gaseous [AlMe2(OiPr)]2, name: isopropoxodimethylaluminium dimer
functional: binary-encounter-Bethe (BEB) theory on G0W0 levels//ωB97X-D3(BJ)
remark: not checked against measurements
Maxwellian-averaged ionization rate coefficient at an electron temperature of 2 eV: 8e-16 m³/s
Maxwellian-averaged ionization rate coefficient at an electron temperature of 3 eV: 7.1e-15 m³/s
Maxwellian-averaged ionization rate coefficient at an electron temperature of 5 eV: 4.9e-14 m³/s
Maxwellian-averaged ionization rate coefficient at an electron temperature of 10 eV: 2.7e-13 m³/s